Calculated properties

Ru(0001)-p(2×2)-O (θ = 1/4, hcp sites), N atom (in C4H12N2Si; bonded to 2 C and Si, and to Ru of the surface) of reacted SiH2(NMe2)2 (split into C4H12N2Si (on O and Ru) and 2 × H (on Ru)), coverage = 0.99/nm2 by PBEsol ΔSCF on r2SCAN+rVV10 geometries (remark: not checked against measurements; other products may be lower) -> core-level N 1s binding-energy shift (relative to N bonded to 2 C and Si in gaseous SiH2(NMe2)2, after adding the adsorbate-free surface's work function) -0.02 eV
pristine Cu$_{2}$O(111), ordered monolayer of the carboxylic acid C12H24O2 (R-COOH → RCOO* + H*, R = undecyl, H* on a surface anion) by BEEF-vdW on rev-vdW-DF2 geometries (remark: not checked against measurements; a non-stoichiometric surface may be more stable; a small difference, which magnifies errors; at one density or more, not every molecule is bonded to the surface; at one density or more, protons moved, so the layer isn't quite the equation's product; at one density or more, includes a rearrangement of the surface) -> differential reaction energy per molecule from 3.23 to 4.84 molecules/nm² (negative = favorable) -1.1 eV
amorphous Al$_{2}$O$_{3}$ surface bearing 7.2 OH groups per nm², reaction [C4H9O3P]H* + MoO2Cl2 → [C4H9O3P]MoOCl2(OH)* at a full inhibitor layer of butylphosphonic acid (bound by BuPO3H2 + OH* → PC4H10O3* + H2O; 5.4 per nm²), lateral cell area 1.11 nm², under 10 Pa of gas by transition-state theory on optB88-vdW//r2SCAN+rVV10 (remark: not checked against measurements; an unconfirmed saddle; one patch of a glass that a learned potential made; the product can fall back, so it assumes a further step that takes 1 s; the reference layer relaxed to a lower form; the slab has a lower form; with estimated vibrations) -> log10 of net reaction events per site per second at 250 °C, disregarding competing reactions -13.1, log10 of net reaction events per site per second at 400 °C, disregarding competing reactions -13.2, log10 of net reaction events per site per second at 550 °C, disregarding competing reactions -13.2
dissociation of NbO(NH$_{2}$)$_{2}$⁺ into NbO(NH$_{2}$)⁺ and NH$_{2}$ in the gas phase by ωB97M-V//ωB97X-D3(BJ) (remark: not checked against measurements) -> energy of dissociation at 0 K 4.32 eV
amorphous-phase InGaZnO$_{4}$, Ga atom (bonded to 5 O; 3.53 Å from the defect) at interstitial H (charge -1; as H on metal; nearest metals Zn at 1.6 Å, In at 2.1 Å, Zn at 2.8 Å, In at 3.0 Å and Ga at 3.3 Å) by HSE06 on r2SCAN geometries (remark: such values missed their lab check; a learned potential made the glass; usually not the lowest form at this charge) -> ⁷¹Ga C_Q 12.0 MHz
gas-phase reaction InMe3(OH2) → InMe3 + H2O by PBE0-D3(BJ) (remark: this method missed its lab check) -> enthalpy of bond dissociation at 298 K 34.6 kJ mol⁻¹, ΔS of reaction at T = 298 K and p = 1 bar 119 J/(mol K)
gas-phase silylation reaction Al(CH$_{3}$)$_{2}$Cl + SiHCl$_{3}$ → Al(SiCl$_{3}$)(CH$_{3}$)$_{2}$ + HCl by r2SCAN-D4//ωB97X-D3(BJ) (remark: not checked against measurements) -> heat of reaction ΔH at 298 K 160.2 kJ mol⁻¹
MgGa (space group I4$_{1}$/a) by r²SCAN -> lattice constant a 10.517 Å, c 5.486 Å [expt.: a = 10.53, c = 5.53 Å (tI32)]
MoOCl4 adsorbed on bare NiAl(110), coverage 1.08 per nm², intact by r2SCAN+rVV10 (remark: at best metastable, as a reacted form is lower in r2SCAN+rVV10) -> net atoms-in-molecules (Bader) charge on the adsorbate -2.06 e, change in work function on adsorption (ΔΦ) 0.86 eV, modulus of the adsorbate's Hirshfeld-projected spin magnetic moment 1.45 Bohr magnetons
gas-phase reaction Si(OMe)3(OSiH3) → Si(OMe)2(OSiH3) + OMe by a collision-limit estimate on PBE0-D3(BJ) (remark: not checked against measurements) -> maximum possible log10 k∞ at 200 °C, k∞ in s⁻¹ -34.2, maximum possible log10 k∞ at 300 °C, k∞ in s⁻¹ -24.8, maximum possible log10 k∞ at 400 °C, k∞ in s⁻¹ -18.2
gas-phase reaction MeCpH → MeCp + H, MeCpH: 1-methylcyclopentadiene by ωB97M-V//PBE0-D3(BJ) -> ΔH$_{rxn}$ at 298 K 334.4 kJ mol⁻¹
hydroxylated β-Ga$_{2}$O$_{3}$ substrate, (010) face, OH site density 5.8 nm^-2 (terminal) and 5.8 nm^-2 (bridging), reaction (O)2GaMe* + H2O → (O)2Ga(OH)* + CH4 (co-reactant's ligand exchange; following O-H* + GaMe3 → O-GaMe2* + CH4 and then O-H* + O-GaMe2* → (O)2GaMe* + CH4; the grafted Ga is bonded to two O and two OH of the surface), surface cell area 1.37 nm² by transition-state theory on ωB97M-V//r2SCAN+rVV10 (remark: r2SCAN+rVV10 missed its lab check on barriers; a higher saddle may lie on the way; a lower path may exist; the barrier may be largely the molecule's release from another site) -> log10(rate/s⁻¹) per free site from the gas at 1 Torr, 200 °C -3.8, log10(rate/s⁻¹) per free site from the gas at 1 Torr, 300 °C -2.9, log10(rate/s⁻¹) per free site from the gas at 1 Torr, 400 °C -2.3, log10 k$_{ads}$→TS (k in s⁻¹) at 100 °C -7.7, log10 k$_{ads}$→TS (k in s⁻¹) at 200 °C -3.4, log10 k$_{ads}$→TS (k in s⁻¹) at 300 °C -0.6
(0001) face of wurtzite-structure ZnO after hydroxylation, carrying 5.6 OH bridges per nm², surface O atom (bonded to 2 Zn, and to Al of the adsorbate; 0.2 Å above the adsorbate-free surface's top heavy atom) beside the adsorbed product of the step O-H* + AlCl3 → O-AlCl2* + HCl, coverage = 0.92/nm2 by r2SCAN ΔSCF on r2SCAN+rVV10 geometries (remark: its lab check passed, but had no case like this; the slab has an unscreened polarization field; the slab's own field lowers the top's lines by roughly 0.2 eV against the substrate's; the product may have lower forms) -> O 1s XPS peak position on a binding-energy scale zeroed at the adsorbate-free surface's vacuum level and calibrated with one measured line 532.75 eV, binding energy offset of the oxygen 1s photoemission peak from the substrate's own peak -0.53 eV, O 1s XPS shift due to initial-state effects, measured from the substrate's own peak -1.05 eV
the reaction TiBr4* + AlI2* → AlBrI2* + TiBr3* on Al-terminated Al3Ti(110) by r2SCAN+rVV10//rev-vdW-DF2 (remark: this method puts whole depositions too far uphill; may include the slab's own magnetism; the program warned about an electronic state) -> ΔE of reaction with adsorbates at infinite separation 0.10 eV
4H-silicon carbide, substitutional vanadium impurity at the carbon site, 4H polytype, C k site, charge state +3, off-site V resembling an interstitial-vacancy pair, free-carrier scattering neglected, directionally averaged by HSE06 (partly with r2SCAN force constants) + T-matrix and Boltzmann transport (remark: the same calculation in r2SCAN missed its lab check on dopants that give free carriers; the defect's scattering is probably a little low; from a small supercell, whose images affect the defect strongly) -> lattice thermal conductivity at room temperature for a defect concentration of 1 × 10¹⁷ cm⁻³ 468 W/m·K, phonon thermal conductivity at room temperature and a defect density of 1 × 10¹⁸ cm⁻³ 440 W/m·K, lattice heat conductivity for 1 × 10¹⁹ defects per cubic centimeter at room temperature 320 W/m·K, κ$_{L}$ at room temperature with 1 × 10²⁰ defects/cm³ 153 W/m·K
organosilicate glass (SiCOH) with two methyl groups to three Si (modelled as Si27C18O45H54), reaction Si-CH3 + HBr → Si-Br + CH4 of one molecule with one Si-CH3 bond, at one 1.85 Å bond picked for a low product, with the attacked Si bonded to 3 O and 1 C, and the leaving C to 3 H and 1 Si at angles of 111°, 111° and 111° to the bond, at the transition state by r2SCAN+rVV10 (remark: the glass is a bond-switching model) -> imaginary-mode wavenumber with the rest of the host held rigid 175 cm-1, distance between the attacked Si and the leaving C 2.36 Å, Si(attacked)–Br(molecule) distance 3.35 Å, distance between the Br of the molecule and the transferred H 2.14 Å, internuclear distance r from the migrating H to the leaving-group C 1.19 Å
Al7BN8 (space group Cm), W on Al's site, an ordered alloy, on the 4b site with 4 N neighbours at a mean 1.90 Å by DD-RSH-CAM (remark: spin-orbit coupling matters here, and is left out; less sure for a partly filled d or f shell; the carriers may be the host's own; a charge may not be stable) -> E(-1/-2) - E$_{VBM}$ 5.03 eV, E$_{CBM}$ - E(-1/-2) 0.89 eV
amorphous Si$_{3}$N$_{4}$ functionalized with NH$_{2}$ (4.3/nm²) and NH (4.3/nm²), etch step (*N)SiF3 + HF(g) + NH3(g) → *NH + NH3(g) + SiF4(g) (HF breaking the last Si-N back bond, with NH3 as the proton's relay; once the site has reacted with 2 HF; the site also has a dative bond to *NH2), silicon atom with starting bonds of 1.61, 1.61 and 1.63 Å to fluorine and 1.73 and 2.15 Å to nitrogen, losing the 1.73 Å bond, 1.16 nm² simulation cell by r2SCAN+rVV10 (remark: this method missed its lab check on barriers; a higher saddle may lie on the way; its edge-sharing tetrahedra may be unusually reactive; one patch of a glass that a learned potential made; one site of one small amorphous model; the by-product is still bonded; the surface is metastable, as it has a lower form) -> E$_{a}$,rev (from adsorbed products) 1.10 eV
WCl6 adsorbed on bare Cu(111), coverage 1.14 per nm², intact by r2SCAN+rVV10 (remark: this method missed its lab check) -> ΔE$_{ads}$ (negative means binding) -2.40 eV
gaseous SbH2(NH2), name: amidodihydridoantimony by binary-encounter-Bethe (BEB) theory on Hartree-Fock orbitals with an ωB97M-V threshold (remark: not checked against measurements) -> peak total electron-impact ionisation cross-section 7.90 Å², energy of the electron-impact ionisation cross-section maximum 62 eV
gas-phase reaction HfCpCl3 + Si(OH)2(OSiH3)2 → Hf(OSi(OH)(OSiH3)2)Cl3 + CpH, second reactant: a molecular model of a geminal silanol; surface modeled: silica by r2SCAN-D4//ωB97X-D3(BJ) (remark: not checked against measurements; another of the model's groups binds in the highest saddle, which may lie too low; part of the path wasn't followed, so the barrier may be higher) -> 298 K activation enthalpy for the singlet channel measured from the separated-reactant asymptote 24.8 kJ mol⁻¹
HBr on an a-HfO$_{2}$ slab with a surface density of 6.7 F per nm², not dissociated, surface concentration 0.84E14 cm-2 by r2SCAN+rVV10 (remark: one small patch, and a learned potential made the glass; the surface is metastable, as it has a lower form; at best metastable, as a reacted form is lower in r2SCAN+rVV10; a bond of the surface opens) -> net atoms-in-molecules (Bader) charge on the adsorbate 0.03 e, vacuum level shift ΔE$_{vac}$ due to adsorption 0.16 eV
Ti(N(CH3)2) adsorbed on Si-terminated C49-TiSi2(021) (axes a < c < b) by r2SCAN+rVV10//rev-vdW-DF2 (remark: the same calculation in rev-vdW-DF2 missed its lab check) -> formation energy (reference phases: Ti(s), CH$_{4}$(g), NH$_{3}$(g), H$_{2}$(g)) 0.02 eV
gas-phase reaction PH2(NEt2) → PH3 + EtN=CHMe by transition-state theory on CCSD(T)//PBE0-D3(BJ) (remark: not checked against measurements) -> log10 of the high-pressure-limit rate constant in s⁻¹ at 200 °C -22.2, log10 of the high-pressure-limit rate constant in s⁻¹ at 300 °C -16.0, log10 of the high-pressure-limit rate constant in s⁻¹ at 400 °C -11.6
Mo3Si (space group Pm-3n), interstitial H, another low site, H next to 1 Si and 3 Mo, 1.63 Å from the nearest ideal Si site by RPBE on rescaled r2SCAN geometries (remark: not checked against measurements) -> ΔE without ZPE vs. the lowest-energy r2SCAN site (H next to 4 Mo) 0.18 eV
fluorinated anatase TiO$_{2}$(101), with 10.3 F per nm², reaction Ti(CH3)* + F* + Al(CH3)3(g) → Ti(CH3)2* + AlF(CH3)2(g) at a top Ti atom (originally bonded to 4 O and 2 F), surface unit cell of 1.16 nm² by RPBE//r2SCAN+rVV10 (remark: not checked against measurements; a state may be metastable) -> reaction energy ΔE for taking up the ligand 0.75 eV
fluorosilicate glass (SiOF) with 7% F (modelled as Si36F8O68), reaction Si-F + HBr → Si-Br + HF of one molecule with one Si-F bond, at one 1.58 Å bond picked for a low transition state, with the attacked Si bonded to 1 F and 3 O, and the leaving F to 1 Si by r2SCAN on r2SCAN+rVV10 geometries (remark: barely checked against measurements; the glass is a bond-switching model; probably about 0.2 eV too low, to judge by coupled cluster on molecules) -> energy of the activated complex relative to the free gas and the bare glass 1.66 eV, barrier to reaction from the molecule's energetically most favourable state beside the bond 1.85 eV
methylated amorphous SiO2 (a model of SiOCH), with 2.8 Si-CH3 and 1.4 OH per nm², reaction O-H* + AlEt3 → O-AlEt2* + C2H6 (AlEt3 = triethylaluminium), 1.45 nm² cell by ωB97M-V//r2SCAN+rVV10 (remark: not checked against measurements; one patch of a glass that a learned potential made; the slab may have a lower form) -> ΔE$_{rxn}$ (separated reactants → adsorbed products) -2.64 eV, ΔE, separated reactants → separated products -2.15 eV, ΔE, separated reactants → separated products, annealed surface -2.37 eV, E$_{des}$ of the gaseous product 0.49 eV
gaseous HfI, name: hafnium monoiodide by B2GP-PLYP-D3(BJ)//ωB97X-D3(BJ) (remark: not checked against measurements; spin-contaminated) -> adiabatic EA 0.82 eV
ferroelectric orthorhombic zirconium oxide, point defect As$_\text{O}$, Wyckoff site 4a, neighbours Zr: 3, O: 1, mean distance 2.23 Å, each chemical potential equal to the energy per atom of the pure element by rev-vdW-DF2 with HSE06 band edges (remark: not checked against measurements) -> formation energy with the Fermi level at midgap 8.41 eV, equilibrium charge state for a mid-gap Fermi level 1 e
non-crystalline In–Ga–Zn oxide with [In]:[Ga]:[Zn] = 1:1:4, Zn atom (bonded to 4 O at 1.94 to 2.08 Å), defect-free quenched configuration #4 by r2SCAN with semicore states (remark: such values missed their lab check; a learned potential made the glass) -> electric quadrupole interaction constant C_Q(⁶⁷Zn) -13.3 MHz
RuSi (space group Pm-3m), H migration by the interstitial mechanism, no tunneling by r2SCAN+rVV10 + harmonic transition-state theory on rescaled r2SCAN geometries and vibrations (remark: not checked against measurements; rough, as the barrier is comparable to kT; most of the impurity would be trapped at vacancies, so a measured diffusivity would be lower) -> log10 of the diffusion coefficient in m²/s at 100 °C -8.5, log10 of the diffusion coefficient in m²/s at 400 °C -7.7, log10 of the diffusion coefficient in m²/s at 800 °C -7.4, effective activation energy of diffusivity, −k$_{B}$ d(ln D)/d(1/T), at 400 °C 0.13 eV, log10 D$_{0}$ (D$_{0}$ in m²/s, T = 400 °C) -6.7